Q: What does transition-state theory with Eckart tunneling on ωB97M-V//ωB97X-D3(BJ) give for the gas-phase abstraction Rh(C2H4)2(acac) + OH → Rh(CH3C(O)CHC(CH2)O)(C2H4)2 + H2O (acac: acetylacetonate) (remark: not checked against measurements)?
A: The log₁₀[k_∞(100 °C)/(cm³ molec⁻¹ s⁻¹)] is -13.1, the log₁₀[k_∞(200 °C)/(cm³ molec⁻¹ s⁻¹)] is -13.0, the log₁₀[k_∞(300 °C)/(cm³ molec⁻¹ s⁻¹)] is -12.9 and the log₁₀[k_∞(400 °C)/(cm³ molec⁻¹ s⁻¹)] is -12.8.

Task: estimate the LDA result for polar orthorhombic (Pca21) ZrO2 with Y on 12.5% of the cation sites and Ta on 12.5% of the cation sites (stress-free, one quasi-random Zr24Y4Ta4O64 cell, uniform polarization reversal through the tetragonal structure) (remark: not checked against measurements).
Answer: switching barrier E_b 30.4 meV per formula unit, energy offset of the reversed-polarization state from the starting state, without dopant migration -1.3 meV per formula unit and ½ΔP on switching, c-axis component 55.3 μC cm⁻²

Q: What does r2SCAN give for N on As's site next to interstitial H in zinc-blende GaAs (F-43m) (charge +1) (remark: such values missed their lab check; one k-point can split like atoms by about 0.3 eV)?
A: The As 3d ΔBE (initial state, defective minus perfect crystal, 4-atom average at 3.9 Å from the defect center) is 0.23 eV, the As 3d ΔBE (initial state, defective minus perfect crystal, 3-atom average at 4.0 Å from the defect center) is 0.41 eV and the As 3d ΔBE (initial state, defective minus perfect crystal, 3-atom average at 4.1 Å from the defect center) is 0.17 eV.

Q: What does scalar-relativistic ωB97M-V give for an isolated neutral Ni–Hf atom pair (energies in the center-of-mass system, collision at zero impact parameter, lowest state found) (remark: not checked against measurements; lacks spin-orbit coupling, which matters here)?
A: The distance of closest approach at 1 eV is 1.729 Å, the distance of closest approach at 3 eV is 1.635 Å, the distance of closest approach at 10 eV is 1.468 Å, the distance of closest approach at 30 eV is 1.278 Å and the distance of closest approach at 100 eV is 1.051 Å.

Task: estimate the PBE0-D3(BJ)//ωB97X-D3(BJ) result for the dissociative (e,2e) reaction of gas-phase POI leading to neutral PO and the I⁺ ion (remark: not checked against measurements).
Answer: reaction threshold energy from thermochemistry at 0 K 12.80 eV

Task: estimate the ωB97M-V//ωB97X-D3(BJ) result for the gas-phase dissociative ionization e⁻ + HfF4(SMe2) → HfF3(SMe2)⁺ + F + 2 e⁻ (remark: not checked against measurements).
Answer: reaction threshold energy from thermochemistry at 0 K 12.67 eV

Task: estimate the r2SCAN+rVV10 result for Zn+Nb co-substituted GaN in the zinc blende structure (cation site fractions: Zn 33.3%, Nb 16.7%) (stress-free, Ga24Zn16Nb8N48 SQS supercell, one configuration).
Answer: effective CN of Ga 3.9, average first-shell bond length of Ga 1.944 Å, effective CN of Nb 3.9, average first-shell bond length of Nb 1.944 Å, effective CN of Zn 3.8 and average first-shell bond length of Zn 2.020 Å

Q: What does r2SCAN on PBEsol geometries give for Al randomly substituted for Ti in trititanium aluminide (#194) (6.2 defects per 100 lattice sites, i.e. 8% of the Ti sublattice)?
A: The approx. Ti share of PDOS(E_F) is 99 % and the approx. Al share of PDOS(E_F) is 1 %.

Q: What does r2SCAN give for an In atom (bonded to 4 O; to 5 O without the defect; 2.53 Å from the defect) at an O vacancy holding one H (charge +1; as H on metal; the missing O was bonded to 1 In, 1 Ga and 2 Zn; nearest metals Zn at 1.7 Å, Zn at 1.9 Å, Ga at 2.2 Å, In at 2.5 Å and Zn at 3.1 Å) in a-InGaZnO4 at a low density of 4.75 g/cm³ (remark: such values missed their lab check, which had only other elements; a learned potential made the glass)?
A: The ¹¹⁵In C_Q is 305 MHz and the EFG tensor asymmetry is 0.64.

Q: What does r2SCAN+rVV10//rev-vdW-DF2 give for Ru(0001) with adsorbed ZnF2 (remark: the same calculation in rev-vdW-DF2 missed its lab check on binding energies)?
A: The Gibbs free energy change on adsorption (harmonic) at 200 °C and 10 Pa is -1.14 eV, the Gibbs free energy change on adsorption (harmonic) at 300 °C and 10 Pa is -0.91 eV and the Gibbs free energy change on adsorption (harmonic) at 400 °C and 10 Pa is -0.68 eV.

Task: estimate the LAK on r2SCAN geometries result for an In atom (neighbours O at 2.09, 2.09, 2.16, 2.18 and 2.28 Å; nearest metal In at 3.36 Å; 2.5 Å from the defect) at an O vacancy (charge +2; the missing O was bonded to 3 In; nearest metals In at 2.3 Å, In at 2.3 Å, In at 2.5 Å, In at 3.1 Å and In at 3.2 Å) in amorphous multicomponent oxide with In, Ga and Zn cations in a mole ratio of 10:1:1 (remark: such values missed their lab check, which had only other elements; a learned potential made the glass; the sign means little, as η is near 1).
Answer: ¹¹⁵In C_Q 282 MHz and EFG tensor asymmetry 0.92

Task: estimate the r2SCAN ΔSCF result for an In atom (neighbours O at 2.06, 2.14 and 2.17 Å; H at 1.78 and 2.20 Å; nearest metal In at 3.35 Å; 1.78 Å from the defect) at an O vacancy holding two H (charge 0; as two H on metals; the missing O was bonded to 4 In; nearest metals In at 2.0 Å, In at 2.1 Å, In at 2.9 Å, In at 3.2 Å and In at 3.6 Å) in amorphous In2O3 (remark: not checked against measurements; a learned potential made the glass; the structure isn't a minimum in HSE06).
Answer: ΔBE(In 3d) relative to the In mean in the defect-free film 0.31 eV